Crystal, Symmetry, Theory, Maximum zone-centre vibrational frequency of the computational cell [cm-1], "Energy of mixing ΔE_mix (reference states: BaAgSn and CaAgSn, both in space group Imm2) [meV atom⁻¹]"
monoclinic BaCaAg2Sn2, C2, MACE-MPA-0 (machine-learned potential), 137.2, 10.72